Computed values

r2SCAN with HSE06 band edges run on silicon carbodiimide nitride (No. 41), nickel in an interstitial position (remark: a lower state may be missing; less sure for a partly filled d or f shell; the host's gap may be too narrow) finished: transition level above valence band (+1/0) = 2.82 eV, transition level below conduction band (+1/0) = 2.95 eV
HISS run on monoclinic gallium sesquioxide, defect pair of a sulfur substitutional on oxygen and a missing oxygen atom, on the O site with 3 Ga neighbours at a mean 1.91 Å and the O site with 3 Ga neighbours at a mean 1.87 Å, net spin 1 μB at charge +1 and 0 μB at charge 0, in a metastable form at charge +1 (remark: one charge is never the lowest (negative U); the host also self-traps holes; such values missed their lab check) finished: emission width at 0 K (hole capture at charge 0) = 0.49 eV
collision theory for hard spheres 5 Å across run on gas-phase ligand exchange between RuF5 and AlI3 to form RuF4I and AlFI2 (remark: not checked against measurements; no saddle was found, and the real rate may be far lower; one step's saddle wasn't found in DFT) finished: log10 of an upper bound on the rate constant in cm³ molecule⁻¹ s⁻¹ (100 °C, high-pressure limit) = -9.7, log10 of an upper bound on the rate constant in cm³ molecule⁻¹ s⁻¹ (200 °C, high-pressure limit) = -9.7, log10 of an upper bound on the rate constant in cm³ molecule⁻¹ s⁻¹ (300 °C, high-pressure limit) = -9.6, log10 of an upper bound on the rate constant in cm³ molecule⁻¹ s⁻¹ (400 °C, high-pressure limit) = -9.6
r2SCAN run on K interstitial in a-TiN, relaxed from the largest voids, mean over sites (remark: a learned potential made the glass) finished: Bader charge of K (at rest) = 0.65 e, Bader volume of K (at rest) = 13.9 Å³, magnetic moment of K (at rest) = 0 μB, distance from K to its nearest atom (at rest) = 2.39 Å
HSE06 run on hexagonal La2O3 (P-3m1), Ge on La's site next to Si on La's site, charge +1, spin 1/2, about C1 symmetry, nucleus: Si with 4 O at 1.64 to 1.67 Å and 2 La at 3.24 to 3.25 Å, part of the defect, 3.73 Å from the atom with the most spin (remark: this charge is never the stable one; the isotropic part lacks core polarization) finished: principal ²⁹Si hyperfine value (smallest in size) = -0.15 MHz, principal ²⁹Si hyperfine value (middle in size) = 0.26 MHz, principal ²⁹Si hyperfine value (largest in size) = -1.00 MHz
r2SCAN on r2SCAN+rVV10 geometries run on bare Ta(110) surface, Ru atom (in C14H17Ru; bonded to 7 C, and to 3 Ta of the surface) of reacted Ru(EtCp)2 (split into C14H17Ru (on Ta) and H (on Ta)), coverage 0.81 per nm² (remark: other products may be lower) finished: Bader charge of Ru (ground state) = -0.20 e, Bader charge of Ru (with the core hole, counting its charge) = -0.38 e, adsorbate's gain of Bader electrons with the core hole (which overstates the charge transfer) = 0.95
RPBE//rev-vdW-DF2 run on reaction CH* → C* + H* on Si-terminated tetragonal WSi2(112) precovered with 4.8 Cl per nm², 1.24 nm² cell (remark: not checked against measurements) finished: reaction energy (each species adsorbed separately) = 1.26 eV
r2SCAN ΔSCF on r2SCAN+rVV10 geometries run on clean AlN(10-10), surface Al atom (bonded to 3 N, and to F of the adsorbate; 0.8 Å below the adsorbate-free surface's top heavy atom; one of 3 alike) beside reacted F2 (split into 2 × F (on Al)), coverage 1.08 per nm² (remark: its lab check passed, but had no case like this; other products may be lower) finished: core-level Al 2p3/2 binding-energy shift (relative to the substrate's own line) = 0.63 eV, initial-state part of the Al 2p3/2 shift (relative to the substrate's own line) = 0.29 eV, final-state (screening) part of the Al 2p3/2 shift (relative to the substrate's own line) = 0.34 eV
HISS + one-dimensional multiphonon theory with HSE06 coupling run on 4H-carborundum, defect pair of a nitrogen substitutional on carbon and an oxygen substitutional on carbon, on the hexagonal site of C and the hexagonal site of C, net spin 0 μB at charge +3 and 1 μB at charge +2 (remark: the pair isn't bound at some charges; one vibration describes it poorly; the repulsion is overstated; such values missed their lab check badly, and real capture can be far faster) finished: direct multiphonon capture cross-section at 300 K (hole capture at charge +2) = 2e-22 cm²
r2SCAN+rVV10 run on hydroxylated α-Al2O3(0001), with 15.3 bridging OH per nm², gain peak (mostly the O-H stretch of weakly hydrogen-bonded OH bonded to two Al; the 2nd highest in wavenumber of 3 such) in the infrared difference spectrum (after less before, reacting groups only, field normal to the surface, 20 cm-1 line width) of the step Ru(dmbd)(CO)3 → Ru(dmbd)(CO)2* + CO (dmbd = 2,3-dimethylbutadiene), 1.4 nm² cell (remark: not checked against measurements; the product may have lower forms) finished: infrared intensity gained (per cell, as that of one line of the same height) = 19 km/mol
PBE0-D3(BJ)//ωB97X-D3(BJ) run on post-reactive complex for Ti(CH3)2F2 + Al(CH3)3 → Ti(CH3)3F + Al(CH3)2F (ligand exchange, gas phase), singlet (remark: not checked against measurements) finished: enthalpy at 298 K relative to the separated reactants = -89.3 kJ/mol
HSE06 run on wurtzite GaN (P63mc), Ca on Ga's site next to Fe on Ga's site, charge 0, spin 2, about Cs symmetry, nucleus: N with 1 Fe at 1.82 Å, 2 Ga at 1.96 Å and 1 Ca at 2.28 Å, 1.82 Å from the atom with the most spin finished: isotropic ¹⁴N hyperfine coupling a = 2.55 MHz, axial ¹⁴N hyperfine coupling b (A∥ = a + 2b) = -4.29 MHz, quadrupole coupling eQVzz/h of ¹⁴N = 2.67 MHz, field-gradient asymmetry η = 0.68, net spin on the atom (in its Voronoi cell) = -0.123 electrons, net p spin on the atom (in its PAW sphere) = -0.100 electrons
r2SCAN run on amorphous In-Zn oxide (In:Zn = 1:5), O atom (bonded to 4 Zn; to 5 Zn without the defect; 3.40 Å from the defect) at an O vacancy holding one H (charge +1; as H on metal; the missing O was bonded to 4 Zn; nearest metals Zn at 1.9 Å, Zn at 2.0 Å, Zn at 2.1 Å, Zn at 3.1 Å and Zn at 3.1 Å) (remark: such values missed their lab check; a learned potential made the glass; the sign means little, as η is near 1) finished: quadrupole coupling C_Q of ¹⁷O = -2.75 MHz, field-gradient asymmetry η = 0.95
r2SCAN on r2SCAN+rVV10 geometries run on (101) face of alpha-cristobalite SiO2 carrying 4.9 hydroxyls per square nanometre as single silanols, C atom (in C8H17N2Ni; bonded to H, N and 2 C; C-N 1.46 Å, C-C 1.52 to 1.53 Å) of the adsorbed product of the step O-H* + Ni(iPr-amd)2 → O-Ni(iPr-amd)* + HiPr-amd (iPr-amd = N,N'-diisopropylacetamidinato), coverage 0.61 per nm² (remark: the product may have lower forms) finished: Bader charge of C (ground state) = 0.40 e, Bader charge of C (with the core hole, counting its charge) = -0.72 e, adsorbate's gain of Bader electrons with the core hole (which overstates the charge transfer) = 0.11
ωB97X-D3(BJ) run on transition state of the gas-phase ligand exchange Cu(acac)2 + SiCl4 → Cu(acac)Cl + SiCl3OC(CH3)(CHC(CH3)(O)), doublet path, step 1 of 2; acac: acetylacetonate finished: Cu-O distance (bond that the reaction breaks) = 2.09 Å, Cu-O Mayer bond order (bond that the reaction breaks) = 0.55, Si-Cl distance (bond that the reaction breaks) = 2.16 Å, Si-Cl Mayer bond order (bond that the reaction breaks) = 0.90, Cu-Cl distance (bond that the reaction forms) = 2.34 Å, Cu-Cl Mayer bond order (bond that the reaction forms) = 0.52
r2SCAN ΔSCF run on amorphous 5:1:6 indium-gallium-zinc oxide, O atom (of a hydroxyl; neighbours Zn at 1.96 Å (which has 4 O), Ga at 2.15 Å (5 O), In at 2.31 Å (5 O); H at 0.991 Å; 0.99 Å from the defect) at interstitial H (charge -1; as a hydroxyl; nearest metals Ga at 2.4 Å, In at 2.5 Å, Ga at 2.5 Å, Zn at 2.6 Å and Zn at 2.6 Å) (remark: a learned potential made the glass; it may ionize in a larger cell; metals trap two of the electrons, and in HSE06 such forms are almost never as stable as charge +1; includes a lasting rearrangement of the glass; without the cell's charged background, about 0.2 eV higher per unit of positive charge) finished: core-level O 1s binding-energy shift (relative to its element's mean in the defect-free film) = 1.28 eV
r2SCAN run on amorphous In-Ga oxide (In:Ga = 3:1), O atom (bonded to 3 In and 1 Ga; 3.34 Å from the defect) at interstitial H (charge -1; as a hydroxyl; nearest metals In at 2.5 Å, In at 2.6 Å, In at 2.8 Å, In at 3.0 Å and In at 3.3 Å) (remark: such values missed their lab check; a learned potential made the glass; it may ionize in a larger cell; metals trap two of the electrons, and in HSE06 such forms are almost never as stable as charge +1) finished: quadrupole coupling C_Q of ¹⁷O = -3.05 MHz, field-gradient asymmetry η = 0.23
LDA run on wurtzite GaN with Ca on 25% of the cation sites and Sn on 25% of the cation sites, stress-free, one quasi-random Ga24Ca12Sn12N48 cell, lowest unconstrained path found for polarization reversal in 48 formula units (remark: not checked against measurements) finished: switching barrier = 66.4 meV per formula unit
PBEsol ΔSCF on r2SCAN+rVV10 geometries run on bare Cu(111) surface, surface Cu atom (bonded to 9 Cu, and to Mo of the adsorbate; 0.2 Å below the adsorbate-free surface's top heavy atom) beside the adsorbed product of the step MoCl4* → MoCl3* + Cl* (earlier: MoCl5 dissociates at its bond to Cl), coverage 1.14 per nm² (remark: its lab check passed, but had no case like this; the product may have lower forms) finished: core-level Cu 2p3/2 binding energy (from the Fermi level, calibrated to one measured line) = 933.00 eV, core-level Cu 2p3/2 binding-energy shift (relative to the substrate's own line) = 0.19 eV
CCSD(T)//ωB97X-D3(BJ) run on AlH(CH2)(CH3) + CHF3 abstraction channel of the gas-phase AlH(CH3)2 + CF3 reaction finished: reaction enthalpy at 298 K = -39.1 kJ/mol
HSE06 ΔSCF on r2SCAN+rVV10 geometries run on β-Si3N4(10-10) termination carrying 4.5 NH2 + 4.5 NH per nm², C atom (bonded to 3 H and In; C-In 2.19 Å) of intact adsorbed InMe3, coverage 0.76 per nm² (remark: its lab check passed, but had no case like this) finished: core-level C 1s binding energy (from the vacuum level of the adsorbate-free surface, calibrated to one measured line) = 287.54 eV
HSE06 on r2SCAN geometries run on amorphous oxide of In and Ga in the atomic ratio 2:1, 108 O atoms, defect-free, quenched sample 5 (remark: such values missed their lab check; a learned potential made the glass) finished: mean size of the quadrupole coupling C_Q of ¹⁷O (over all) = 3.57 MHz, mean size of the quadrupole coupling C_Q of ¹⁷O (over the 47 bonded to 3 metals) = 5.00 MHz, mean size of the quadrupole coupling C_Q of ¹⁷O (over the 61 bonded to 4 metals) = 2.47 MHz
RPBE//r2SCAN+rVV10 run on ScF3 (bulk) (Pm-3m), etch reaction ScF3(s) + 3 iPrOH(g) → Sc(OiPr)3(g) + 3 HF(g) (remark: only r2SCAN+rVV10 has a lab check's verdict) finished: overall reaction energy per atom removed = 4.24 eV
r2SCAN-D4//ωB97X-D3(BJ) run on gas-phase dissociative ionization e⁻ + MgCp(NHtBu) → Mg(NHtBu) + Cp⁺ + 2 e⁻ (remark: not checked against measurements) finished: thermochemical threshold energy at 0 K = 11.63 eV
HISS run on sinoite (disilicon dinitride oxide), fluorine substitutional on oxygen, net spin 1 μB at charge 0 and 0 μB at charge -1, in a metastable form at charge 0 (remark: one charge is never the lowest (negative U); it has rearranged away from the named sites; this method missed its lab check) finished: transition level above valence band (0/-1) = 3.72 eV, transition level below conduction band (0/-1) = 3.71 eV
HSE06 run on tetragonal germanium(IV) oxide, defect pair of an aluminum substitutional on germanium and a gallium substitutional on germanium, charge 0, spin 1, about Cs symmetry, nucleus: Ge with 6 O at 1.83 to 1.95 Å, 1.95 Å from the atom with the most spin finished: quadrupole coupling eQVzz/h of ⁷³Ge = 21.2 MHz, field-gradient asymmetry η = 0.29, net spin on the atom (in its Voronoi cell) = -0.008 electrons, net s spin on the atom (in its PAW sphere) = -0.003 electrons, net p spin on the atom (in its PAW sphere) = -0.008 electrons, net d spin on the atom (in its PAW sphere) = -0.002 electrons
r2SCAN+rVV10 run on P21/c monoclinic phase of HfO2 with In dopants at 6.25% of cation sites and charge-neutralizing O vacancies at 1.56% of sites, clamped to the polar phase's (001) plane at 0% biaxial strain, in its own lowest orientation, one quasi-random Hf30In2O63 cell (remark: not checked against measurements) finished: energy relative to the polar Pca21 film = -36.6 meV per formula unit
HSE06 (partly with r2SCAN force constants) + T-matrix and Boltzmann transport run on periclase (magnesium monoxide), rhenium substitutional on magnesium, charge +2, 3 unpaired electrons, no free-carrier scattering (remark: the same calculation in r2SCAN missed its lab check on dopants that give free carriers; the defect's scattering is probably a little low; leaves out scattering by the defect's spin or reorientation) finished: threshold defect concentration (lowering the lattice thermal conductivity at 300 K by 10%) = 1.6e+19 cm⁻³, threshold defect concentration (lowering the lattice thermal conductivity at 300 K by 50%) = 2.3e+20 cm⁻³
r2SCAN molecular dynamics run on F/Si(100)-(2×1) (two F per dimer, one on each atom), one impact of a neutral 50 eV Ar atom, incident at 75° from the normal, on a line that passes 1.24 Å from F 1.5 Å above the top and 0.74 Å from F 1.5 Å above the top, slab at 0 K, depths below the host's highest atom, negative above it (remark: one trajectory, not a mean) finished: kinetic energy of the slab (at 26 fs) = 0.07 eV, kinetic energy of the slab (at 30.2 fs) = 0.15 eV, kinetic energy of the slab (at 35.5 fs) = 1.67 eV, kinetic energy of the slab (at 43.7 fs) = 4.69 eV, kinetic energy of the slab (at 61.8 fs) = 3.86 eV, kinetic energy of the slab (at 80.1 fs) = 3.52 eV
PBEsol on HSE06 geometries run on monoclinic HfO2 (P21/c), Y on Hf's site next to interstitial H, charge -1, spin 1/2, about C1 symmetry, nucleus: Hf with 7 O at 2.05 to 2.24 Å, 3.54 Å from the atom with the most spin (remark: this charge is never the stable one) finished: net spin on the atom (in its Voronoi cell) = 0.015 electrons
HSE06 run on N on Si's site with added H near the interface of nitrided SiO2 on Si(001), 2.6 Å into the Si from interface 1 (remark: one site in one model; includes a wider rearrangement of the stack; the passivant doesn't stay bonded at the defect; not checked against measurements) finished: passivation reaction energy (negative if exothermic) exchanging atoms with H2 molecules (Fermi level at mid-gap of Si) = -1.48 eV
r2SCAN molecular dynamics run on ordered In0.5Ga0.5As, primary knock-on gallium atom, CuAu-ordered zinc blende structure, bonded to 4 As, 144-atom cell at 0 K, kicked along [0.79 -1 -0.08], 30° from pointing at a bonded neighbour, on a line that passes 0.6 Å from the Ga atom 4.1 Å ahead (remark: not checked against measurements) finished: energy stored in the relaxed damage (after a recoil of 13.1 eV) = 4.65 eV, energy stored in the relaxed damage (after a recoil of 14.3 eV) = 5.81 eV